According to r²SCAN, AgPdMoO5 (C2/c) has a zz component of the Ag electric-field-gradient tensor in its principal axis system of -8.69 ×10²¹ V/m², an Ag-site field-gradient asymmetry parameter of 0.03, a zz component of the Mo electric-field-gradient tensor in its principal axis system of 1.80 ×10²¹ V/m², a Mo-site field-gradient asymmetry parameter of 0.96, an abs(CQ) for Mo of 0.958 MHz and a max. NQR freq. (Mo) of 0.255 MHz.